| formula | space group | method | energy difference between the n-type and p-type doping limits [eV] |
|---|---|---|---|
| BeAlPSe | P3m1 | derived from HSE06, and from the study of doping limits (r2SCAN+rVV10, against HSE06's band edges) | 1.27 |
| chalcopyrite ZnGeP2 | - | derived from HSE06+D3, and from the study of doping limits (r2SCAN, against HSE06's band edges) | 1.79 |